DFT results

1. In3B2PAs4 (Imm2): DFT-HSE06 (remark: doubtful: it includes the strain energy of another functional's geometry) formation energy 0.1 eV/atom
2. VMo3S6Se2 (Imm2): DFT (LDA) (remark: doubtful) density of states within about 0.4 eV of the Fermi level 0.311 states/eV per atom
3. BaSrMgPd (R3m), neutral Pd-on-Sr antisite, 28-atom cell, from the pure elements: DFT-HSE06 (remark: doubtful: it includes the strain energy of another functional's geometry) formation energy 0.3 eV
4. Sc3SeS2 (Immm): DFT-r2SCAN lattice constant a 3.744 Å, lattice constant b 5.295 Å, lattice constant c 11.24 Å, density 4.143 g/cm³, mean distance to the nearest neighbour 2.589 Å, shortest distance between two atoms 2.566 Å